- substitutional C on the O site near the amorphous Al₂O₃/bixbyite In₂O₃(001) interface, 2.5 Å into the bixbyite In2O3 from interface 1: HISS (remark: one site in one model; one charge is only metastable; includes a wider rearrangement of the stack; the same calculation in HSE06 missed its lab check) transition level above valence band of bixbyite In2O3 (+4/+3) 4.23 eV
- interstitial N at the coincidence interface of Si-terminated NiSi2(111) with O-terminated α-quartz SiO2(0001), most stable site, one solute atom per 0.88 nm², matched at 7:4 surface cells, rotated by 19.1°, SiO2 strained by 2.4% and 2.4%: r2SCAN (remark: an idealized interface, with no sites tried inside the SiO2; the partner has distorted) shortest N-Si distance from the solute 1.73 Å, Bader charge of the N solute -2.36 e, Voronoi volume of the N solute 12.4 Å³
- H interstitial in an amorphous In-Ti mixed oxide (In:Ti = 5:1 by moles of metal), mean over samples: HSE06 (relaxed in HSE06) + transition-state theory with r2SCAN prefactors (remark: a learned potential made the glass; the activation energy is too high, to judge by measurements on In-Ga-Zn oxides) log10 of the defect's diffusivity in cm²/s (charge +1, at 100 °C) -18.4, log10 of the defect's diffusivity in cm²/s (charge +1, at 200 °C) -14.7, log10 of the defect's diffusivity in cm²/s (charge +1, at 300 °C) -12.4, log10 of the defect's diffusivity in cm²/s (charge +1, at 400 °C) -10.7
- Si substituting for Hf at the (101) twin boundary in monoclinic HfO₂, charge 0, one solute atom per 0.82 nm²: DD-PBE0 (remark: not checked against measurements) Rice-Wang change in the work of separation per solute atom (negative if embrittling) (solute at its most stable site on either fracture surface) -0.99 eV
- diamond (C), N on a lattice site next to S on a lattice site (N_{C}–S_{C}), in its lowest form at each charge: HSE06 lowest principal value of the elastic dipole (positive if it expands the crystal) (charge +2, Fermi level at the valence band top) 19.3 eV, middle principal value of the elastic dipole (positive if it expands the crystal) (charge +2, Fermi level at the valence band top) 19.3 eV, highest principal value of the elastic dipole (positive if it expands the crystal) (charge +2, Fermi level at the valence band top) 37.3 eV
- the product complex of the gas-phase abstraction RuCl4 + CH3 → RuCl3 + CH3Cl, doublet: PBE0-D3(BJ)//ωB97X-D3(BJ) (remark: not checked against measurements; a ground state's spin is unsure) enthalpy at 298 K relative to the separated reactants -127.7 kJ/mol
- the gas-phase reaction [ZnMeF]2 → 2 ZnMeF: a collision-limit estimate on r2SCAN-D4//PBE0-D3(BJ) (remark: not checked against measurements) log10 of an upper bound on the high-pressure rate constant in s⁻¹ (200 °C) 4.1, log10 of an upper bound on the high-pressure rate constant in s⁻¹ (300 °C) 6.3, log10 of an upper bound on the high-pressure rate constant in s⁻¹ (400 °C) 7.9
- initially clean asymmetric-dimer Si(100)-p(2×2) with HCl added to a coverage of 6.8 × 10¹⁴ cm⁻², recoil ejection of Si2HCl3 from the surface, kick along the outward normal to the group Si2HCl3 as a whole, which has 2 Si-Si bonds to the surface and whose Si lies 3.16 Å below the highest atom, 1.18 nm² cell at 0 K: r2SCAN molecular dynamics (remark: this method missed its lab check on differences between elements' cohesive energies; a weaker kick already tears the group apart; the threshold for a recoil of one of its atoms alone could be quite different) threshold recoil energy 22.6 eV, ratio of the threshold recoil energy to the frozen-atom removal energy 4.53
- bare Al(111), Si atom (in SiH3; bonded to 3 H, and to Al of the surface) of the adsorbed product of the step SiH4 → SiH3* + H*, coverage 0.91 per nm²: PBEsol ΔSCF on r2SCAN+rVV10 geometries (remark: not checked against measurements; the product may have lower forms) core-level Si 2p3/2 binding-energy shift (relative to Si bonded to 4 H in gaseous SiH4, after adding the adsorbate-free surface's work function) -3.67 eV
- wet-etch step in which aqueous H₃O⁺ breaks the Si-Cl bond of Si(SiH₃)₃-Cl (a model cluster for silicon previously etched with a halogen) by acid hydrolysis, 2 further explicit waters, etchant at 1 mol/L, associative path: r2SCAN-D4/SMD//B3LYP-D4 (remark: this method missed its lab check; rough, as its top isn't a saddle; probably too high, as the hydronium must stay beside the bond) Gibbs energy barrier at 25 °C (largest rise from the reactants or any minimum reached first) 82.4 kJ/mol, log10 of the Eyring rate per bond in s⁻¹ (25 °C, 1 mol/L of etchant) -1.6
- β-Si3N4(0001) with 6.0 NH2 and 6.0 NH per nm², band of the antisymmetric Si-N stretch of NH2 bonded to two Si (one mode per cell) at the reacting site before the step N-MoF5* + NH3 → N-MoF4(NH2)* + HF (earlier: MoF6 binds at N-H and loses F as HF; one surface proton had also moved), 1.5 nm² cell: r2SCAN+rVV10 (remark: not checked against measurements; less sure, as it couples to atoms that were held) infrared intensity (per cell, field normal to the surface) 4.0 km/mol
- bare θ-TaN(0001), ending in Ta, ordered monolayer of the carboxylic acid C19H38O2 (R-COOH → RCOO* + ½ H2, R = octadecyl): optB88-vdW on rev-vdW-DF2 geometries (remark: not checked against measurements; the uncoated surface has a lower, rebuilt form; a small difference, which magnifies errors; at one density or more, a carboxylate has bent over, and binds through its carbon too; at one density or more, a packing with broken molecules is lower, so the layer may not last) reaction energy per added molecule (on going from 3.84 to 4.48 per nm², negative if favourable) -4.8 eV
- wurtzite ZnO (P63mc), Cu on Zn's site next to S on O's site, charge 0, spin 1/2, about Cs symmetry, nucleus: O with 3 Zn at 1.94 Å and 1 Cu at 2.12 Å, 2.12 Å from the atom with the most spin: DD-PBE0 on HSE06 geometries quadrupole coupling eQVzz/h of ¹⁷O 1.89 MHz, net spin on the atom (in its Voronoi cell) 0.004 electrons
- C on Ga's site with added H near the interface of Al2O3 on GaN(0001), 5.9 Å into the GaN from interface 1, the Ga face, (0001), of GaN against Al2O3: HSE06 (remark: one site in one model; not checked against measurements) binding energy (positive if bound) relative to a free H atom (charge 0 before and after) 3.52 eV, binding energy (positive if bound) relative to a free H atom (Fermi level at the CBM of GaN) 3.47 eV
- CdTe (F-43m) at a substitutional Na doping level of 4.5×10²⁰ cm⁻³ (Cd-site dopant fraction x = 3.12%), periodic array of neutral dopants, at the undoped r2SCAN+rVV10 lattice, no spin-orbit coupling: TASK on r2SCAN geometries (remark: not checked against measurements) band velocity relative to the undoped band's (corrected for the array's band folding, at the Fermi surface) 0.94, spectral weight kept by the unfolded band (at the Fermi surface) 94 %, share of the band on Na (at the Fermi surface) 0.1 %, share of the band on the replaced atom before doping (at the Fermi surface) 0.5 %
- 4H-SiC (P6₃mc, hexagonal), N-on-C substitution next to a Ti-on-Si substitution (N_{C}–Ti_{Si}), 4H polytype, charge 0, spin 1/2, on the hexagonal site of C and the quasi-cubic site of Si, about Cs symmetry, nucleus: Si with 1 N at 1.83 Å and 3 C at 1.86 to 1.89 Å, 3.0 Å from the atom with the most spin: DD-PBE0 on HSE06 geometries net spin on the atom (in its Voronoi cell) 0.009 electrons